{"compound": "the gas-phase dissociative electron attachment e⁻ + BMe(OH)2 → BMe(OH) + OH⁻", "method": "B2GP-PLYP-D3(BJ)//ωB97X-D3(BJ)", "remark": "not checked against measurements", "thermochemical threshold energy at 0 K [eV]": 4.51}
{"compound": "dissociative electron attachment to gas-phase TiH2F yielding TiH2⁻ + F", "method": "B2GP-PLYP-D3(BJ)//ωB97X-D3(BJ)", "remark": "not checked against measurements; a ground state's spin is unsure", "thermochemical threshold energy at 0 K [eV]": 5.81}
{"compound": "gas-phase dissociative electron attachment e⁻ + Nb(NtBu)Cl3 → Nb(NtBu)Cl2 + Cl⁻", "method": "r2SCAN-D4//ωB97X-D3(BJ)", "remark": "not checked against measurements", "thermochemical threshold energy at 0 K [eV]": 1.10}
{"compound": "gas-phase dissociative electron attachment e⁻ + GaMe2(OCH2CF3) → GaMe(OCH2CF3) + CH3⁻", "method": "PBE0-D3(BJ)//ωB97X-D3(BJ)", "remark": "not checked against measurements", "thermochemical threshold energy at 0 K [eV]": 3.19}
{"compound": "the gas-phase dissociative electron attachment e⁻ + SbH2(OMe) → SbH2 + OCH3⁻", "method": "PBE0-D3(BJ)//ωB97X-D3(BJ)", "remark": "not checked against measurements", "thermochemical threshold energy at 0 K [eV]": 1.17}
{"compound": "dissociative electron capture by SbO to give Sb + O⁻ in the gas phase", "method": "r2SCAN-D4//ωB97X-D3(BJ)", "remark": "not checked against measurements", "thermochemical threshold energy at 0 K [eV]": 2.76}
{"compound": "the gas-phase dissociative ionization e⁻ + ZnH → Zn + H⁺ + 2 e⁻", "method": "r2SCAN-D4//ωB97X-D3(BJ)", "remark": "not checked against measurements", "thermochemical threshold energy at 0 K [eV]": 14.70}
{"compound": "gas-phase ion-pair formation e⁻ + CoCp(CNMe) → Co(CNMe)⁺ + Cp⁻ + e⁻", "system": "CNMe: methyl isocyanide", "method": "B2GP-PLYP-D3(BJ)//ωB97X-D3(BJ)", "remark": "not checked against measurements", "thermochemical threshold energy at 0 K [eV]": 7.77}
{"compound": "gas-phase dissociative electron attachment e⁻ + Ru(allyl)I(CO)3 → RuI(CO)3 + allyl⁻", "method": "r2SCAN-D4//ωB97X-D3(BJ)", "remark": "not checked against measurements", "thermochemical threshold energy at 0 K [eV]": 2.06}
{"compound": "gas-phase dissociative electron attachment e⁻ + Zn(NMe2)2 → Zn(NMe2)⁻ + NMe2", "method": "B2GP-PLYP-D3(BJ)//ωB97X-D3(BJ)", "remark": "not checked against measurements", "thermochemical threshold energy at 0 K [eV]": 1.63}
{"compound": "dissociative electron attachment to gas-phase PH2(CF3) yielding H⁻ and PH(CF3)", "method": "PBE0-D3(BJ)//ωB97X-D3(BJ)", "remark": "not checked against measurements", "thermochemical threshold energy at 0 K [eV]": 2.79}
{"compound": "the gas-phase dissociative electron attachment e⁻ + ZrCl(NMe2) → Zr(NMe2) + Cl⁻", "method": "CCSD(T)//ωB97X-D3(BJ)", "remark": "not checked against measurements; a ground state's spin is unsure", "thermochemical threshold energy at 0 K [eV]": 1.56}
{"compound": "the gas-phase dissociative electron attachment e⁻ + WCl5(NHMe) → WCl5⁻ + NHMe", "method": "ωB97M-V//ωB97X-D3(BJ)", "remark": "not checked against measurements; far from the other functionals", "thermochemical threshold energy at 0 K [eV]": -1.54}
{"compound": "gas-phase dissociative electron attachment e⁻ + tmeda → (CH3)2NCH2CH2N(CH2)CH3⁻ + H", "system": "parent molecule: tetramethylethylenediamine", "method": "r2SCAN-D4//ωB97X-D3(BJ)", "remark": "not checked against measurements", "thermochemical threshold energy at 0 K [eV]": 3.92}
{"compound": "gas-phase ion-pair formation e⁻ + Zn(Me-amd) → Zn⁺ + Me-amd⁻ + e⁻", "system": "Me-amd: N,N'-dimethylacetamidinato", "method": "PBE0-D3(BJ)//ωB97X-D3(BJ)", "remark": "not checked against measurements", "thermochemical threshold energy at 0 K [eV]": 8.89}
{"compound": "reaction BeBr2(g) + e⁻ → BeBr⁺(g) + Br(g) + 2e⁻", "method": "ωB97M-V//ωB97X-D3(BJ)", "remark": "not checked against measurements", "thermochemical threshold energy at 0 K [eV]": 13.22}